{"formula": "Ba₂IrPtN", "sg": "P4/mmm", "xc": "r2SCAN+rVV10", "imaginary dielectric function ε_2 (interband only) at 0.5 eV": 6.0, "imaginary dielectric function ε_2 (interband only) at 0.75 eV": 6.9, "imaginary dielectric function ε_2 (interband only) at 1 eV": 14, "imaginary dielectric function ε_2 (interband only) at 1.25 eV": 14, "imaginary dielectric function ε_2 (interband only) at 1.5 eV": 13, "imaginary dielectric function ε_2 (interband only) at 2 eV": 12}
{"formula": "C₁₆H₁₄N₂O₄", "sg": "P-1", "xc": "r2SCAN+rVV10", "stiffness matrix element C44 [GPa]": 15.5, "stiffness matrix element C55 [GPa]": 16.6, "stiffness matrix element C66 [GPa]": 35.0, "stiffness matrix element C14 [GPa]": -12.2, "stiffness matrix element C15 [GPa]": 7.6, "stiffness matrix element C16 [GPa]": -17.7}
{"formula": "VHSe", "sg": "P2₁/m", "xc": "r2SCAN+rVV10", "average atomic basin volume of vanadium from Bader analysis [Å^3]": 9.8, "average atomic basin volume of hydrogen from Bader analysis [Å^3]": 6.5, "average atomic basin volume of selenium from Bader analysis [Å^3]": 26.5}
{"formula": "NiPd₆Cu", "sg": "C2/m", "xc": "r²SCAN", "minimum Ni–Pd interatomic distance [Å]": 2.67, "Pd–Pd nearest-neighbor distance [Å]": 2.69, "minimum Pd–Cu interatomic distance [Å]": 2.70}
{"formula": "Ag₂Au", "sg": "I4/mmm", "xc": "r²SCAN", "Ag-site V_zz [×10²¹ V/m²]": -1.06, "asymmetry parameter of the electric field gradient at Ag": 0.00}
{"formula": "Ca₅Sn₂", "sg": "Cccm", "case": "119Sn Mössbauer spectrum", "xc": "r²SCAN", "Sn Mössbauer isomer shift with respect to CaSnO₃ or SnO₂ [mm/s]": 1.81, "Mössbauer quadrupole splitting of tin [mm/s]": 0.21, "Sn-site V_zz [×10²¹ V/m²]": -2.40, "asymmetry parameter of the electric field gradient at Sn": 0.44}
{"formula": "La₈RhGa₂", "sg": "C2/m", "xc": "r²SCAN", "remark": "metallic, and in good metals electrons carry most of the heat", "B/G": 3.11, "longitudinal sound velocity v_L [km s⁻¹]": 2.79, "S-wave velocity V_S [km s⁻¹]": 1.32, "average sound speed v_avg [km s⁻¹]": 1.49, "Debye temperature T_D [K]": 142, "minimum lattice thermal conductivity κ_min [W/mK]": 0.31}
{"formula": "C₈H₉BF₅NS", "sg": "P-1", "xc": "r2SCAN+rVV10", "minimum H–N interatomic distance [Å]": 1.02, "minimum C–H interatomic distance [Å]": 1.09, "minimum H–B interatomic distance [Å]": 1.20, "minimum C–F interatomic distance [Å]": 1.33, "C–C nearest-neighbor distance [Å]": 1.38, "minimum C–S interatomic distance [Å]": 1.76}
{"formula": "CsLuZnS₃", "sg": "Cmcm", "xc": "r2SCAN+rVV10", "formation energy per atom [eV per atom]": -1.76}
{"formula": "LiCrF4", "sg": "I41md", "xc": "r2SCAN+U", "N_V (300 K) [cm⁻³]": 2.6e+21, "energy offset ΔE to the next same-spin valence band [eV]": 0.00, "absolute energy difference between the majority- and minority-spin VBMs [eV]": 1.76}
{"formula": "ZnNb₆Te₈", "sg": "P-3", "xc": "HSE", "calculated E_g (with SOC) [eV]": 0.00}
{"formula": "AgF₂", "sg": "Pbcn", "xc": "r2SCAN+rVV10", "Ag-site V_zz [×10²¹ V/m²]": -15.0, "asymmetry parameter of the electric field gradient at Ag": 0.18}
{"formula": "CsErMnCl₆", "sg": "P312", "xc": "HSE", "remark": "4f moments left out", "magnitude of the largest Mn magnetic moment within atomic spheres [μB]": 4.51}
{"formula": "HfPt", "sg": "Pnma", "xc": "r²SCAN", "optical absorption per unit volume of a small spherical particle in water between 400 and 700 nm [μm²/μm³]": 14, "optical absorption per unit volume of a small spherical particle in water between 700 and 1350 nm [μm²/μm³]": 5.9}
{"formula": "Sr₂ZnSnSe₅", "sg": "Cmc2₁", "xc": "r2SCAN+rVV10", "average electron effective mass [m0]": 0.18}
{"formula": "Ca₂Rh₅GaGe₂", "sg": "P4/mbm", "xc": "r²SCAN", "L*": 78, "a* coordinate in CIELAB color space": 0.00, "color parameter b*": 10, "chroma (C*_ab)": 10}